First-principles data

We ran r2SCAN on an O atom (bonded to 2 In and 2 Ga at 1.87 to 2.60 Å) in low-density non-crystalline InGaZnO4 (mass density 5.53 g/cm³) (pristine, quenched model 2) (remark: such values missed their lab check; a learned potential made the glass) and found that its ¹⁷O quadrupolar coupling constant C_Q is 4.69 MHz and its asymmetry parameter of the nuclear quadrupole interaction is 0.39.